First-principles data

LDA run on RuBN2 (P-6m2) (remark: doubtful: it relaxed to a cell whose proportions differ from the given one's by over 8%) finished: V/N = 10.6 Å³ per atom